{"compound": "Ba2SrMn2O8", "space_group": "#166", "system": "+0.75% equibiaxial strain in (0001)", "method": "GGA-PBEsol", "volume [Å³ per atom]": 15}
{"compound": "ordered CdS0.5Se0.5", "space_group": "#31", "method": "GGA-PBEsol", "formation energy [eV per atom]": -0.6}
{"compound": "SnPb3F4Br4", "space_group": "#8", "system": "+1.6% strain along the [010] axis, no transverse cell relaxation", "method": "r²SCAN+rVV10", "remark": "without LO-TO splitting", "highest zone-center phonon [cm⁻¹]": 357}
{"compound": "LaAg2Al3", "space_group": "#191", "method": "GGA-PBEsol", "elastic constant C33 [GPa]": 181.7, "elastic constant C44 [GPa]": 58.63, "Poisson's ratio (Hill average)": 0.254, "longitudinal speed of sound in a polycrystal [km/s]": 5.155, "transverse speed of sound in a polycrystal [km/s]": 2.962, "elastic Debye temperature [K]": 364.7}
{"compound": "ordered In1.5Ga1.5N2Sb", "space_group": "#156", "method": "HSE06 hybrid DFT", "calculated band gap [eV]": 0.0}
{"compound": "elpasolite Cs2NaLuBr6", "method": "GGA-PBEsol", "remark": "without LO-TO splitting", "highest zone-center phonon [cm⁻¹]": 181}
{"compound": "Mg2CuSn", "space_group": "#216", "system": "using the Li2CuSn cell parameters", "method": "WC", "calculated band gap [eV]": 0.0}
{"compound": "RhAl5", "space_group": "#140", "method": "r2SCAN meta-GGA", "phonon-limited resistivity at 300 K [μΩ cm]": 44}
{"compound": "Ba2FeTaO6", "space_group": "#225", "method": "DFT-LDA", "remark": "not the ground state", "magnetic moment [μB per atom]": 0.5}
{"compound": "TaSi", "space_group": "#187", "method": "vdW-DF", "formation energy [eV per atom]": -0.1}
{"compound": "PbHg2MgTe4", "space_group": "#82", "method": "MACE-MPA-0 (machine-learned potential)", "volume [Å³ per atom]": 39}
{"compound": "Sr2TlTaO6", "space_group": "#225", "method": "GGA-PBEsol", "formation energy [eV per atom]": -2.4}